Calculations on the reaction Hf* + F* + H2(g) → HfH* + HF(g) at a top Hf atom (originally bonded to 6 F) on amorphous HfOF2 (periodic surface cell, 1.39 nm² in area) with RPBE//r2SCAN+rVV10 (remark: not checked against measurements; one site of one small amorphous model) yield a reaction energy of the ligand's uptake of 1.89 eV.
With r2SCAN-D4/SMD//B3LYP-D4, we obtain for the aqueous oxidation of the Si-Si bond of SiH2-SiH2 in the ring SiH2(SiH2)4 (a cluster model of amorphous silicon) by peracetic acid (explicit solvation by 3 further H2O, 1 mol/L etchant, a pathway other than the lowest identified, oxidation proceeding in one step) (remark: this method missed its lab check) a ΔG‡ at 25 °C (maximum rise in G from the reactants or any prior minimum) of 68.7 kJ/mol.
Calculations on N on S's site at the S core of the 30° Shockley partial in ZnS in F-43m (Burgers vector 1/6⟨112⟩, line along ⟨110⟩, glide plane (111), core structure: glide set, unreconstructed, one defect per 15.2 Å of line) with HSE06 on r2SCAN geometries (remark: the same calculation in r2SCAN missed its lab check in Si; includes the potential of a charged line, which depends on the cell) yield a defect–dislocation binding energy for q = -1, positive for attraction of -0.44 eV.
With r2SCAN+rVV10, we obtain for the band of the bend of CH bonded to two C and Pt (the 2nd highest in wavenumber of 7 such; one mode per cell) at the reacting site after the step Pt(MeCp)Me3 → Pt(MeCp)Me2* + Me* on O/Ru(0001) at θ = 1/4 ML, hcp hollow sites, (2×2) (computational cell 1.0 nm² in area) (remark: such values missed their lab check in r2SCAN+rVV10; the product may have lower forms) a wave number (harmonic) of 1236 cm^-1 and a harmonic wavenumber with deuterium substituted for hydrogen of 985 cm^-1.
With PBE0-D3(BJ)/SMD//B3LYP-D4, we obtain for Si-H scission by HF (aq., Si(SiH3)3-H cluster for Si) (plus 6 explicit H2O, etchant conc. 1 M, proceeding associatively) (remark: this method missed its lab check) a ΔG‡ at 25 °C (maximum rise in G from the reactants or any prior minimum) of 92.1 kJ/mol and a log10 of the per-bond transition state theory rate in s⁻¹ at 25 °C in 1 M etchant of -3.3.
Calculations on RuF5* → RuF4* + F* on Ru/Si-terminated CsCl-type RuSi(110) with 6.2 Cl/nm² preadsorbed (slab area 0.97 × 10⁻¹⁴ cm² per cell) with rev-vdW-DF2 (remark: this method missed its lab check on clean surfaces' barriers; the saddle has no imaginary mode on a rigid slab; the surface itself rearranges; the search may have missed a lower arrangement of the layer) yield a transition-state energy relative to the gas-phase reactant of -2.88 eV and a TS energy shift, covered minus clean surface, gas-referenced of 0.71 eV.
With hybrid DFT (HSE06), we obtain for the C_3≡C• centre near the SiO2/diamond(111) interface (0.7 Å into the diamond from interface 1, total charge +1, reaction: C-H + H on an anion → bare C + H2) (remark: one path at one site in one model; not checked against measurements) an energy barrier from the initial state to the transition state of 3.32 eV, a reverse activation energy of 0.33 eV and an energy change of the reaction (products minus reactants) of 2.99 eV.
With ωB97X-D3(BJ), we obtain for the reactant adduct in the vapor-phase ligand-exchange step TaF5 + In(CH3)3 → Ta(CH3)F4 + In(CH3)2F (S = 0) a Ta–F distance (bond broken in the reaction) of 1.88 Å, a Mayer bond order of the Ta–F bond broken in the reaction of 0.94, an In–C distance (bond broken in the reaction) of 2.16 Å, a Mayer bond order of the In–C bond broken in the reaction of 1.02, a r(Ta–C) for the bond made in the reaction of 3.61 Å and a Mayer bond order of the Ta–C bond formed in the reaction of 0.06.
Calculations on a C atom (in C4H12N2Si; bonded to 3 H and N; C-N 1.49 Å; one of 3 alike) of reacted SiH(NMe2)3 (split into C4H12N2Si (on Ga and O), H (on Ga) and C2H6N (on Ga)) on clean (010) surface of β-Ga2O3 (adsorbed at a surface density of 0.73 × 10¹⁴ per cm²) with r2SCAN ΔSCF on r2SCAN+rVV10 geometries (remark: its lab check passed, but had no case like this; the surface is metastable, as it has a lower form; other products may be lower) yield a C 1s core-level binding energy (CLBE, from the surface's pre-adsorption vacuum level, aligned to one measured peak) of 291.42 eV.
With HSE06 ΔSCF on r2SCAN+rVV10 geometries, we obtain for a Ti atom (in a molecule with no bond to the surface; bonded to 4 Br) of intact adsorbed TiBr4 on SiO2 (amorphous, 4.1 surface OH per nm²) (adsorbed at a surface density of 0.69 × 10¹⁴ per cm²) (remark: its lab check passed, but had no case like this; one small patch, and a learned potential made the glass; the surface is metastable, as it has a lower form; its calibration, in a metal, may not carry over; less sure for a transition metal in a compound) a Ti 2p3/2 core-level binding energy (CLBE, from the surface's pre-adsorption vacuum level, aligned to one measured peak) of 463.48 eV.
With HSE06 on r2SCAN geometries, we obtain for an In atom (bonded to 6 O; 3.58 Å from the defect) at an O vacancy with one H 3.0 Å away (charge -1; as H on metal; the missing O was bonded to 1 In, 1 Ga and 1 Zn; the metals nearest to the vacant site are Zn at 1.6 Å, In at 2.0 Å, Ga at 2.5 Å, Zn at 3.1 Å and Zn at 3.5 Å) in amorphous InGaZnO4 (cooled at 270 K/ps) (remark: such values missed their lab check, which had only other elements; a learned potential made the glass; it may ionize in a larger cell; metals trap two of the electrons, and in HSE06 such forms are almost never as stable as charge +1; includes a lasting rearrangement of the glass) a C_Q (e²qQ/h) of ¹¹⁵In of 327 MHz.
Calculations on Cr solute in hafnium boride HfB2 in P6/mmm, No. 191 (element-rich limits at μi = μi(pure element) or where a vacancy formation energy reaches zero, other compounds neglected) with DFT (r2SCAN) (remark: this method missed its lab check; may not be converged with the cell's size; this route is in doubt) yield an equilibrium Ea for Hf-vacancy-assisted diffusion from the ground-state site, Hf-rich of 10.12 eV and an equilibrium activation energy for diffusion by the Hf vacancy mechanism, relative to its most stable site (B-rich limit) of 6.91 eV.